Simulation summary

Within r2SCAN+rVV10, the etch step (*Si)(*SiH)2Si(OH) + HF(g) → (*Si)(*SiH)SiF(OH) + *SiH2 (HF breaking the Si-Si chain bond) on H-Si(110) surface with each top Si atom singly terminated (1.25 nm² slab model) (remark: this method missed its lab check on barriers) is found to have an Ea (from the adsorbed state) of 1.84 eV, an ETS (relative to separated reactants) of 1.39 eV and a ΔE‡_rev of 1.66 eV. Within rev-vdW-DF2//r2SCAN+rVV10, the reaction O-[C5H13O2Si]* + MoCl5 → O-MoCl4* + [C5H13O2Si]Cl at a full inhibitor layer of trimethoxy(propyl)silane (bound by Si(nPr)(OMe)3 + H* → SiC5H13O2* + CH4O; 1.8 per nm²) on TiN(111), with a full layer of O in the places of the next N, and H on one O in three (1.62 nm² cell) (remark: not checked against measurements; the adsorbed precursor is ionized, so this holds only at about one per cell) is found to have an activation barrier relative to the adsorbed state of 2.43 eV. The reaction SiCl2(g) + CH3* → CH2(SiHCl2)* (insertion in a surface bond) at a surface Si atom at a step's edge on otherwise H-covered 4H-SiC(000-1) with bilayer steps (a neighbouring Si bears H, 2.62 nm² cell) was studied in ωB97M-V//r2SCAN+rVV10 with a CCSD(T) cluster correction (remark: not checked against measurements), where its Ea from the adsorbed state equals 2.19 eV, its TS energy vs. separated reactants equals 1.61 eV, its backward reaction barrier equals 3.49 eV and its overall barrier height, largest energy difference between any state and a later, higher one equals 2.19 eV. Within HSE06-D3(BJ)//r2SCAN+rVV10, the etch step (*O)2SiF2 + CF4(g) → (*O)SiF3 + *OCF3 (CF4 breaking the Si-O back bond; once the site has reacted with 1 HF) on F-terminated α-cristobalite SiO2(101) (4.9 F nm⁻²) (1.63 nm² slab model) (remark: r2SCAN+rVV10 missed its lab check on barriers) is found to have an Ea (from the adsorbed state) of 3.63 eV, an ETS (relative to separated reactants) of 3.49 eV, a ΔE‡_rev of 2.76 eV and a ΔE‡_overall (maximum of Ej − Ei with state j after state i) of 3.63 eV. Within rev-vdW-DF2//r2SCAN+rVV10, the reaction N-H* + PCl3 → N-PCl2* + HCl on amorphous Si2N2O with 1.7 NH2, 3.4 OH and 3.4 NH per nm² (1.18 nm² cell) (remark: r2SCAN+rVV10 missed its lab check on barriers; its edge-sharing tetrahedra may be unusually reactive; one patch of a glass that a learned potential made; the saddle covers only part of the step; the slab has a lower form) is found to have an activation barrier relative to the adsorbed state of 0.88 eV and an apparent activation energy relative to the separated reactants of 0.37 eV. The reaction Ge-H* + MoO2Cl2 → Ge-Cl* + MoHO2Cl (ligand's swap with surface hydrogen) on 2×1-reconstructed Ge(100) with each dimer atom terminated by one H (lateral cell area of 1.28 nm²) was studied in RPBE//r2SCAN+rVV10 (remark: not checked against measurements), where its Ea from the adsorbed state equals 0.93 eV, its TS energy vs. separated reactants equals 1.32 eV, its Eb,rev referenced to the adsorbed products equals 0.13 eV and its overall reaction barrier, maximum energy rise from any state to a subsequent state, including product desorption equals 1.32 eV. Within RPBE//r2SCAN+rVV10, the reaction PH2* → PH* + H* (decomposition of an adsorbed fragment; the group's H moves to a surface Si atom that is two bonds from its site, and its P atom bonds to a surface Si atom that is two bonds from its site) at the two atoms of one dimer (Si-PH2 and Si-H) on otherwise clean Si(001)-2×1, with one P atom just under the site (2.36 nm² cell) (remark: r2SCAN+rVV10 missed its lab check on barriers; a bare dimer is flat rather than buckled in some state) is found to have a barrier height of 0.82 eV and a backward reaction barrier of 0.93 eV. Within optB88-vdW//r2SCAN+rVV10, the reaction [C2H2O2]H* + RuO4 → [C2H2O2]ORuO2(OH)* at a full inhibitor layer of acetic acid (bound by AcOH → C2H3O2* + ½ H2; 6.7 per nm²) on bare (111) face of copper (slab cell with a surface area of 1.48 nm²) (remark: not checked against measurements; from a constrained structure, not a true saddle; the adsorbed precursor is ionized, so this holds only at about one per cell) is found to have an activation barrier relative to the adsorbed state of 0.37 eV.